formula & system & method & remark & C_Q (e²qQ/h) of ¹⁷O [MHz] \\
\hline
non-crystalline In–Ga–Zn oxide with [In]:[Ga]:[Zn] = 2:1:3 & O atom (bonded to 1 In, 1 Ga and 1 Zn; 2.95 Å from the defect) at an O vacancy holding one H (charge -1; as H on metal; the missing O was bonded to 2 In, 1 Ga and 1 Zn; nearest metals In at 2.0 Å, In at 2.2 Å, Zn at 2.5 Å, Ga at 3.0 Å and Zn at 3.1 Å) & HSE06 on r²SCAN geometries & such values missed their lab check; a learned potential made the glass; metals trap two of the electrons, and in HSE06 such forms are almost never as stable as charge +1 & 5.67 \\